Simulation summary

[HSE06 (partly with r²SCAN force constants) + T-matrix and Boltzmann transport] indium monophosphide, C(i), charge state +2, free-carrier scattering neglected (remark: the same calculation in r2SCAN missed its lab check on dopants that give free carriers; the defect's scattering is probably a little low; from a small supercell, whose images affect the defect strongly): threshold defect concentration (lowering the lattice thermal conductivity at 300 K by 10%) = 3.5e+17 cm⁻³, threshold defect concentration (lowering the lattice thermal conductivity at 300 K by 50%) = 9.9e+18 cm⁻³
[RPBE on r²SCAN geometries] initially bare W(110), then modified (added H: 21.2 per nm²), recoil ejection of WH from the surface, kick along the outward normal to the group WH as a whole with ligands that it shared with its neighbours, which has 10 W-W, 3 W-H and 1 H-W bonds to the surface and whose W lies 1.21 Å below the highest atom, 0.85 nm² cell at 0 K (remark: the same calculation in r2SCAN missed its lab check on differences between elements' cohesive energies): frozen-atom removal energy (to take neutral WH far away with every atom frozen) = 10.45 eV
[HSE06] monoclinic gallia, (Cl(O)–Zn(Ga)) defect complex, charge +1, spin 1/2, on the Ga site with 4 O at a mean 1.84 Å and the O site with 3 Ga at a mean 1.91 Å, about C1 symmetry, nucleus: Ga with 4 O at 1.82 to 1.88 Å, 3.12 Å from the atom with the most spin (remark: the isotropic part lacks core polarization): principal ⁶⁹Ga hyperfine value (smallest in size) = -31.0 MHz, principal ⁶⁹Ga hyperfine value (middle in size) = -32.7 MHz, principal ⁶⁹Ga hyperfine value (largest in size) = -33.6 MHz
[HSE06-D3(BJ)//r²SCAN+rVV10] β-Si3N4(0001) with NH2 at 6.0 × 10¹⁴ cm⁻² and NH at 6.0 × 10¹⁴ cm⁻², reaction N-SiH(NMe2)2* + N → N-Si(NMe2)2* + NH (hydrogen abstraction by a radical; following N-H* + SiH(NMe2)3 → N-SiH(NMe2)2* + HNMe2; the grafted Si is bonded to one NH of the surface), computational cell spanning 1.50 nm^2: lowest unoccupied level of the slab (after the step, with any gaseous product gone, relative to vacuum) = -1.60 eV
[r²SCAN] amorphous In-Ga-O with In:Ga = 1:1, O atom (bonded to 2 In and 1 Ga; 2.41 Å from the defect) at interstitial H (charge -1; as H on metal; nearest metals Ga at 1.6 Å, In at 2.0 Å, Ga at 2.7 Å, In at 2.7 Å and Ga at 3.3 Å) (remark: such values missed their lab check; a learned potential made the glass; usually not the lowest form at this charge): quadrupole coupling C_Q of ¹⁷O = 3.71 MHz, field-gradient asymmetry η = 0.85
[r²SCAN] ferroelectric lithium metatantalate, Fe(Ta): Bader charge of the Fe atom (defect charge -3) = 1.53 e
[harmonic transition-state theory on RPBE//rev-vdW-DF2] reaction Zr(C2H5)CpCl2* → ZrCpCl2* + C2H5* on Al-terminated D023-ZrAl3(110) (remark: a bond is so stretched that an adsorbate may be little more than its pieces): log10 of the forward rate constant in s⁻¹ (200 °C) = 12.9, log10 of the forward rate constant in s⁻¹ (300 °C) = 12.9, log10 of the forward rate constant in s⁻¹ (400 °C) = 12.8
[r²SCAN+rVV10//rev-vdW-DF2] SiHN(CH2CH(CH3)(O))(CH3)2* → SiN(CH2CH(CH3)(O))(CH3)2* + H* on the Ni(111) surface (remark: not checked against measurements): reaction energy (each species adsorbed separately) = -0.26 eV
[r²SCAN] InGaZnO4 (P2/m), Zn on Ga's site next to a vacancy of Ga, with its cations ordered, net spin 0 μB at charge -2 and 1 μB at charge -3, in a metastable form at charge -2 (remark: one charge is never the lowest (negative U); may be a broken-symmetry spin state; the pair isn't bound at some charges; from an extrapolated curve; such barriers missed their lab check, and real ones can be far lower): classical capture barrier from the configuration-coordinate curves (hole capture at charge -3) = 0.17 eV
[ωB97X-D3(BJ)] the transition state of the gas-phase protolysis WOF4 + PH3 → WO(PH2)F3 + HF, singlet path: H-F distance (forming bond) = 1.24 Å, H-F Mayer bond order (forming bond) = 0.35
[G0W0@ωB97X-D3(BJ)//ωB97X-D3(BJ)] gaseous AsPhCl2, name: dichloro(phenyl)arsine: binding energy of occupied level 13 (counted from the highest, with levels of like energy grouped) = 15.7 eV, binding energy of occupied level 14 (counted from the highest, with levels of like energy grouped) = 17.4 eV, binding energy of occupied level 15 (counted from the highest, with levels of like energy grouped) = 18.9 eV
[RPBE//rev-vdW-DF2] elementary step CHNH2* → CHNH* + H* at the Al/Ru-terminated (110) surface of RuAl (remark: not checked against measurements): reaction energy (each species adsorbed separately) = -0.58 eV
[DD-PBE0 on HSE06 geometries] aluminium nitride, Ni(Al), charge -2, spin 1/2, about Cs symmetry, nucleus: Al with 4 N at 1.83 to 1.91 Å, 3.1 Å from the atom with the most spin, mean of 2 alike (remark: the isotropic part lacks core polarization): isotropic ²⁷Al hyperfine coupling a = 3.76 MHz, axial ²⁷Al hyperfine coupling b (A∥ = a + 2b) = 0.55 MHz
[DD-PBE0 + transition-state theory with r²SCAN prefactors] interstitial H in amorphous In-Si-Zn-O with an In:Si:Zn atomic ratio of 3:1:2, sample #6, 145 atoms (remark: a learned potential made the glass; the activation energy is too high, to judge by measurements on In-Ga-Zn oxides): log10 of the defect's diffusivity in cm²/s (charge +1, at 100 °C) = -16.5, log10 of the defect's diffusivity in cm²/s (charge +1, at 200 °C) = -13.4, log10 of the defect's diffusivity in cm²/s (charge +1, at 300 °C) = -11.4, log10 of the defect's diffusivity in cm²/s (charge +1, at 400 °C) = -10.1
[harmonic transition-state theory on r²SCAN+rVV10//rev-vdW-DF2] reaction Ir(hfac)(CO)2* → Ir(hfac)(CO)* + CO* on Ir(111) precovered with 6.2 CH3 per nm², 1.61 nm² cell, hfac: hexafluoroacetylacetonate (remark: the same calculation in rev-vdW-DF2 missed its lab check on clean surfaces' barriers; may be too fast, as any rise to the separated fragments isn't counted): log10 of the forward rate constant in s⁻¹ (200 °C) = 10.0, log10 of the forward rate constant in s⁻¹ (300 °C) = 10.5, log10 of the forward rate constant in s⁻¹ (400 °C) = 10.9, log10 of the reaction probability per collision from the gas (300 °C, if the layer doesn't block it) = 0.0
[DD-PBE0] N_O defect in a-In-Zn-O (In/Zn = 1/2), averaged over sites (remark: a learned potential made the glass; not checked against measurements, and a related check on crystals missed; a single hole may be bound too weakly): effective correlation energy U = -0.18 eV
[HSE06] 4H-carborundum (P6_3mc), (N(C)–S(C)) defect complex, 4H polytype, charge 0, spin 1/2, on the hexagonal site of C and the quasi-cubic site of C, about Cs symmetry, nucleus: C with 4 Si at 1.88 to 1.89 Å, 3.56 Å from the atom with the most spin, mean of 2 alike (remark: probably depends on the cell's size): isotropic ¹³C hyperfine coupling a = 27.2 MHz, axial ¹³C hyperfine coupling b (A∥ = a + 2b) = 0.27 MHz, net spin on the atom (in its Voronoi cell) = 0.005 electrons, net s spin on the atom (in its PAW sphere) = 0.004 electrons
[r²SCAN+rVV10//rev-vdW-DF2] CH3F* → CH3* + F* on the Al-terminated Ni2Al3(10-11) surface (remark: not checked against measurements): reaction energy (each species adsorbed separately) = -3.17 eV
[HSE06] silicon vacancy (V_Si) in the vicinity of the Si(001)-Si2N2O interface, 0.9 Å on the Si side of interface 1, site with 2 N and 2 Si bonded neighbours (remark: one site in one model; one charge is only metastable; a nearby site is lower; a lower state of another sort isn't counted; includes a wider rearrangement of the stack; its rebonding leaves an atom further out short of a bond; not converged with the cell's size; this method missed its lab check; includes rebonding): vertical level above valence band of Si (charge -3 to -2) = 1.20 eV, relaxation energy after the vertical transition (charge -3 to -2) = 0.53 eV, mass-weighted displacement ΔQ between the charge states (-2/-3) = 23.1 amu^½ Å
[HSEsol] magnesium monoxide, (Li(Mg)–Na(Mg)) defect complex, lowest-energy structure taken separately for each charge (remark: the pair may not be bound; not checked against measurements): lowest principal value of the elastic dipole (positive if it expands the crystal) (charge -2, Fermi level at the valence band top) = 7.3 eV, middle principal value of the elastic dipole (positive if it expands the crystal) (charge -2, Fermi level at the valence band top) = 7.5 eV, highest principal value of the elastic dipole (positive if it expands the crystal) (charge -2, Fermi level at the valence band top) = 8.3 eV
[rev-vdW-DF2] a single Mg adatom on monolayer 1T-SnS2 (remark: the same calculation in r2SCAN+rVV10 missed its lab check on metal adatoms): adsorption energy from the free atom (negative if bound) = -2.220 eV
[PBEsol ΔSCF on r²SCAN+rVV10 geometries] α-Al2O3 (0001) (hydroxylated, bridging OH: 15.3 nm⁻²), C atom (bonded to 3 H and N; one of 2 alike) of intact adsorbed AlH3(NEtMe2), adsorbed at a surface density of 0.73 × 10¹⁴ per cm² (remark: not checked against measurements): core-level C 1s binding-energy shift (relative to C bonded to 3 H and N in gaseous AlH3(NEtMe2)) = -1.24 eV
[DD-PBE0 on HSE06 geometries] monoclinic hafnium dioxide, (Al(Hf)–Ti(Hf)) defect complex, charge 0, spin 1/2, about C1 symmetry, nucleus: Hf with 7 O at 2.02 to 2.26 Å, 2.26 Å from the atom with the most spin (remark: a lower, rearranged state exists; the isotropic part lacks core polarization): isotropic ¹⁷⁷Hf hyperfine coupling a = -16.4 MHz, axial ¹⁷⁷Hf hyperfine coupling b (A∥ = a + 2b) = -0.83 MHz
[r²SCAN] F-43m BAs with [C_B] = 1.1×10²¹ cm⁻³ (3.12% of B sites), periodic neutral impurities, r2SCAN lattice of the undoped host, spin-orbit coupling neglected (remark: not checked against measurements): Fermi level above the conduction band edge (undoped host with as many electrons in jellium) = 0.301 eV